Simulation summary

1. EuMoO4 (europium(II) molybdate) (No. 88): DFT-r2SCAN ΔHf -2.77 eV per atom